Calculated properties

1. tetragonal BeSO4 [I-4], -2% uniaxial strain along [110]: HSE06+D3(BJ) theoretical smallest direct gap 9.267 eV